KYS2 (R-3m) | r²SCAN+rVV10 | gap slope with pressure -42.2 meV/GPa | theoretical gap slope with log volume 2.07 eV | theoretical least direct gap slope with log volume 2.06 eV | hydrostatic bulk modulus 49.0 GPa
HfNbCu (P4/nmm) | r2SCAN | wavelength (dip in reflectance) 430 nm | reflectance (dip in reflectance) 51 %
bcc bismuth | r²SCAN+rVV10 | nearest neighbours (Bi–Bi) 3.41 Å
Pd2TeO6 (P42/mnm) | r2SCAN | absorption of a small sphere in water (400 to 700 nm) 24 μm²/μm³ | absorption of a small sphere in water (700 to 1350 nm) 10 μm²/μm³
HfMnAl2 (P4/mmm) | r2SCAN | states at the Fermi level per eV per atom of its element (Hf 5d) 0.54 | states at the Fermi level per eV per atom of its element (Mn 3d) 0.55 | states at the Fermi level per eV per atom of its element (Al 3p) 0.13
Zr2Ni12P7 (P-6) | r2SCAN | mean interband ε2 from 800 to 2500 nm 43
Sc2MgMn (P4/mmm) | r2SCAN | permittivity at 633 nm (ε1) -4.1 | permittivity at 633 nm (ε2) 13
full-Heusler LiRh2Si | r2SCAN | interband ε2 (0.5 eV) 17 | interband ε2 (0.75 eV) 12 | interband ε2 (1 eV) 13 | interband ε2 (1.25 eV) 12 | interband ε2 (1.5 eV) 12 | interband ε2 (2 eV) 15
RbNaBeI4 (P21/m) | r²SCAN+rVV10 | quadrupole coupling size (Na) 1.03 MHz | highest NQR line (Na) 0.549 MHz | field gradient Vzz (Be) 0.046 ×10²¹ V/m² | field gradient's asymmetry (Be) 0.94 | quadrupole coupling size (Be) 0.059 MHz | highest NQR line (Be) 0.034 MHz
Eu2InSbO7 (Imma) | r2SCAN | energy above hull 0.0 meV/atom | cohesive energy 5.13 eV/atom | density 7.42 g/cm³ | formation energy with spin-orbit coupling -2.479 eV/atom
La2AgAl7 (P-4m2) | r2SCAN | wavelength (dip in reflectance) 470 nm | reflectance (dip in reflectance) 57 %
Li3Cd2RhO6 (C2/m) | r2SCAN | volume 11 Å³/atom
SrMgCuSn2 (I-4m2) | r2SCAN | formation energy -0.4 eV/atom
RuRh2Zn (P4/mmm) | r2SCAN | plasma frequency 5.83 eV | rms Fermi velocity 5.60 ×10⁵ m/s | resistivity times mean free path 8.56 ×10⁻¹⁶ Ω m² | lowest plasma frequency 4.60 eV | highest plasma frequency 6.35 eV | resistivity times mean free path along best axis 7.34 ×10⁻¹⁶ Ω m²
Zn3Ga2Sn (C2/m) | r2SCAN | reflectance (450 nm) 80 % | reflectance (550 nm) 80 % | reflectance (633 nm) 81 % | reflectance (650 nm) 81 %
SrMnS2 (Cmcm) | r2SCAN | volume 23 Å³/atom
Ba3InO (Pm-3m) | r²SCAN+rVV10 (remark: metallic, and in good metals electrons carry most of the heat) | bulk over shear modulus 2.08 | longitudinal sound speed 3.29 km/s | transverse sound speed 1.78 km/s | mean sound speed 1.99 km/s | Debye temperature 185 K | minimum lattice thermal conductivity 0.37 W/(m K)
Fe2Ru4GaAl (P4/mmm) | r2SCAN | field gradient Vzz (Ru) 1.09 ×10²¹ V/m² | field gradient's asymmetry (Ru) 0.78 | quadrupole coupling size (Ru) 12.2 MHz | highest NQR line (Ru) 3.33 MHz | field gradient Vzz (Ga) 0.35 ×10²¹ V/m² | field gradient's asymmetry (Ga) 0.46
C9H14CdKN3O10 (P-1) | r²SCAN+rVV10 | energy above hull 97 meV/atom | cohesive energy 4.67 eV/atom | density 2.21 g/cm³
K4Nb2OS10 (Pca21) | r²SCAN+rVV10 | field gradient Vzz (O) -2.91 ×10²¹ V/m² | field gradient's asymmetry (O) 0.42 | quadrupole coupling size (O) 1.80 MHz | highest NQR line (O) 0.523 MHz
Na2ZnPtO4 (P2/m) | r2SCAN | electron density of states mass 1.5 m_e | effective density of conduction states at 300 K 4.7e+19 per cm³ | distance to the next conduction band 1.07 eV | hole mass 1.5 m_e | hole density of states mass 3.2 m_e | effective density of valence states at 300 K 1.5e+20 per cm³
BaCeAgTe2Se (Cmcm) | HSE06 | theoretical band gap 1.7 eV
K3NaRh2O6 (C2/m) | r2SCAN | field gradient Vzz (Na) 1.39 ×10²¹ V/m² | field gradient's asymmetry (Na) 0.12 | quadrupole coupling size (Na) 3.48 MHz | highest NQR line (Na) 1.75 MHz | field gradient Vzz (Rh) -6.75 ×10²¹ V/m² | field gradient's asymmetry (Rh) 0.09
NaCrGe2Cl8 (P-1) | r²SCAN+U+rVV10 | formation energy -1.2 eV/atom